Calculated properties

r²SCAN predicts that C substituting for N at the Σ5 (210)[001] symmetric tilt grain boundary in rock-salt TiN (one solute atom per 0.80 nm²) (remark: not checked against measurements) has a min E_seg vs. substitutional solute in bulk TiN (E_seg < 0: segregation favored) of -0.07 eV.

LDA on r2SCAN+rVV10 geometries gives a freestanding (111)-oriented cubic Fm-3m ZrO2 thin film with a thickness of 5 cation layers (H2O uptake: 2 per 45 Å² per face) (remark: the same calculation in r2SCAN+rVV10 missed its lab check; the film left that phase as it relaxed, and what it became depends on the search; the bare film was held to its symmetry) an E_ads per H2O on the clean slab (negative if exothermic) of -1.577 eV.

LC-ωPBE-D3(BJ)/SMD//B3LYP-D4 predicts that the aqueous Ge–Se oxidation reaction between H2O2 and the GeH2(OH)–SeGeH3 molecular cluster model of GeSe (multistep oxidation in 1 M etchant with 3 extra explicit solvent waters) (remark: this method missed its lab check) has a complexation free energy at 25 °C (reactant complex minus separated reactants) of 21.3 kJ/mol, a Gibbs free energy of TS1 relative to the separated reactants (Se-O formation, O-O cleavage, 2 H transfers) at 25 °C of 168.0 kJ/mol, a Gibbs energy of the first intermediate relative to the separated reactants (with the bond whole after the oxidant has split, 25 °C) of -77.5 kJ/mol, a free energy of the second transition state (2 hydrogen transfers) with respect to the isolated reactants at 25 °C of -62.9 kJ/mol, a Gibbs energy of the second intermediate relative to the separated reactants (with the bond whole after the oxidant has split, 25 °C) of -94.4 kJ/mol and a Gibbs energy of the third transition state relative to the separated reactants (Ge-O forms, Ge-Se breaks and H transfer, 25 °C) of -77.5 kJ/mol.

r2SCAN with a full core hole gives an O atom (neighbours Ga at 1.85 Å (which has 4 O), Zn at 1.92 Å (5 O), In at 2.39 Å (5 O), In at 2.43 Å (6 O)) in amorphous InGaZnO_x (In/Ga/Zn molar ratio 3/2/1) (sample 8, generated by quenching, no defect introduced, smeared by 1 eV, energy axis anchored to the peak position measured for ZnO) (remark: such values missed their lab check; a learned potential made the glass) an onset energy of the oxygen K-edge NEXAFS spectrum at the 0.25 Mb level of 531.84 eV, a center of gravity of the O K-edge absorption from 528 to 548 eV of 538.56 eV, a 1st peak energy in O K-XANES (of 3 peaks) of 533.6 eV, an energy of the 2nd of 3 peaks in the O K-edge XANES of 536.2 eV and an O K-edge XAS peak energy E_peak (3rd of 3) of 537.9 eV.

rev-vdW-DF2 gives the dissociation of Al(N(CH3)2)F2* into AlF2* and N(CH3)2* on Al-terminated NiAl(100) (remark: this method puts whole depositions too far uphill) a reaction energy with each species adsorbed separately of 0.28 eV.

rev-vdW-DF2//r2SCAN+rVV10 gives the removal of one surface atom as SiF3(g) on H-passivated 4H-SiC(000-1), one H on each outermost C, after 3.1 HF per nm² have been taken up (simulation cell with a 0.98 nm² cross-section parallel to the surface) (remark: not checked against measurements; a rebuilt layer, which a real surface needn't reach; an upper bound; on the hexagonally stacked one of this polytype's two terraces) a removal energy at the easiest site found, with any ligands taken from the surface of 4.03 eV.

r2SCAN ΔSCF gives an O atom (neighbours Ga at 1.89 Å (which has 4 O), Zn at 1.92 Å (4 O), Zn at 2.04 Å (4 O); 3.27 Å from the defect) at interstitial H (charge -1; as H on metal; nearest metals In at 1.8 Å, In at 1.9 Å, Zn at 2.7 Å, Zn at 3.4 Å and In at 3.4 Å) in amorphous InGaZnO_x (In/Ga/Zn molar ratio 5/1/3) (remark: not checked against measurements; a learned potential made the glass; usually not the lowest form at this charge; includes a lasting rearrangement of the glass; without the cell's charged background, about 0.2 eV higher per unit of positive charge) an oxygen 1s core-level binding energy minus its mean value in the film without defects of 0.13 eV.

r2SCAN-D4//ωB97X-D3(BJ) gives the gas-phase ligand swap Hf(N(CH3)2)4 + SiH2I2 → Hf(N(CH3)2)3I + SiH2IN(CH3)2 (remark: not checked against measurements) a ΔH‡(298 K) relative to separated reactants on the singlet surface of -19.0 kJ/mol.

r²SCAN predicts that an O atom (bonded to 3 In; 3.65 Å from the defect) at interstitial H (charge -1; as a hydroxyl; nearest metals In at 2.3 Å, In at 2.7 Å, In at 2.7 Å, In at 2.8 Å and In at 3.1 Å) in a-In2O3 (remark: not checked against measurements; a learned potential made the glass; it may ionize in a larger cell; metals trap two of the electrons, and in HSE06 such forms are almost never as stable as charge +1; includes a lasting rearrangement of the glass; without the cell's charged background, about 0.2 eV higher per unit of positive charge; with the core hole its sign may differ) has an initial-state O 1s core-level shift (CLS) from the mean O binding energy in the defect-free film of -0.15 eV and a defect-induced initial-state shift in the O 1s binding energy of the same atom of 0.08 eV.

r2SCAN+rVV10 gives the etch step (*Ge)GeBr3 + HCl(g) → *GeH + GeBr3Cl(g) (HCl breaking the last Ge-Ge back bond; once the site has reacted with 2 Br2) on Ge(100)-(2×1), with one Br on each dimer atom (1.28 nm² cell) (remark: this method missed its lab check on barriers; a barrierless path may exist; a higher saddle may lie on the way; includes the strain of a crowded layer; may include the relief of strain in an etched pit; other bonds change too; the saddle covers only a later part of the step; the saddle covers only part of the step) an activation energy of the reverse reaction starting from the adsorbed products of 2.15 eV.

r2SCAN on HSE06 geometries gives a vacancy–Mg defect pair (Va_C–Mg_C) in C (Fd-3m) (q = -2, S = 1, approximate D3d symmetry) a sum of C atomic spin populations of 1.95 electrons and a sum of Mg atomic spin populations of 0.05 electrons.

binary-encounter-Bethe (BEB) theory on G0W0 levels//ωB97X-D3(BJ) gives gaseous Ni(PF3)2 (name: bis(trifluorophosphine)nickel) (remark: not checked against measurements) a total electron ionization cross section at 10 eV of 0.414 Å², a total electron ionization cross section at 12 eV of 0.918 Å², a total electron ionization cross section at 15 eV of 1.71 Å², a total electron ionization cross section at 20 eV of 3.76 Å², a total electron ionization cross section at 30 eV of 8.41 Å² and a total electron ionization cross section at 50 eV of 13.4 Å².

r2SCAN+rVV10 predicts that polar Pca2₁ HfO2 containing La on 6.25% of cation sites together with compensating O-site vacancies on 1.56% of O sites (biaxially strained (+2%) (111) film, single Hf30La2O63 SQS, coherent polarization reversal through the tetragonal structure) (remark: the tetragonal structure is distorted) has a transition-state cell volume normalised by the number of cation sites of 34.36 Å^3 and a calculated band gap (at the transition state) of 3.88 eV.

HSE06 on r2SCAN+rVV10 geometries gives a parallel bilayer of CdI2-type ZnCl2 in AbC AbC stacking (sites lettered from the bottom, anions in capitals) (remark: not checked against measurements) a calculated band gap of 6.03 eV.

PBEsol predicts that CaTiO3 perovskite with 1 W on Ti sites and 1 calcium vacancy per 8 f.u. (most stable configuration found, fully relaxed, P1 symmetry, pseudocubic a ≤ b ≤ c) (remark: the same calculation in r2SCAN+rVV10 missed its lab check; the perovskite cell's tilts and polarity may come from its cation order; the cell is polar, so this may be a frozen ferroelectric's response) has an a-axis soft-mode frequency of 82 cm^-1, a soft phonon frequency for polarization along b of 80 cm^-1, an ω_soft (E ∥ c) of 82 cm^-1, a soft-mode share of the a-axis lattice permittivity of 0.11, a soft-mode fraction of the ionic dielectric tensor component ε_ion,bb of 0.39 and a proportion of the ionic dielectric response along c arising from the soft phonon of 0.14.

r²SCAN gives a Ga atom (neighbours O at 1.82, 1.86, 1.90 and 1.94 Å; nearest metal Ga at 3.13 Å; 3.87 Å from the defect) at an O vacancy holding one H (charge 0; as H on metal; the missing O was bonded to 2 Ga and 2 Zn; nearest metals Ga at 1.8 Å, Ga at 2.0 Å, Zn at 2.1 Å, Zn at 2.7 Å and Zn at 2.8 Å) in amorphous gallium-zinc oxide (2:1 Ga:Zn) (remark: not checked against measurements; a learned potential made the glass; this method's Ga and In couplings were 30 to 70% too small in two measured radicals; the isotropic part lacks core polarization; this form is never the stable one in HSE06) a Ga-69 isotropic HFCC of 221 MHz, a smallest-magnitude principal value of the ⁶⁹Ga hyperfine tensor of 217 MHz, a ⁶⁹Ga hyperfine tensor eigenvalue of second-largest magnitude of 217 MHz and a largest-magnitude principal value of the ⁶⁹Ga hyperfine tensor of 229 MHz.